Simulation summary

## tetragonal Zr3Sr2BaO9 (space group P4/mmm)
r²SCAN+rVV10 results
electron effective mass: 0.51 m_e

## trigonal ZnCdS2 (space group P3m1)
vdW-DF-C09 results
volume: 22.3 Å^3/atom

## tetragonal Sn2GePb (space group P-4m2)
PBEsol results
computed band gap Eg: 0.00 eV

## rhombohedral In5Cl9 (space group R-3c), (0001) biaxial strain, ε = -2.4%
LAK results
electron effective mass: 0.70 m_e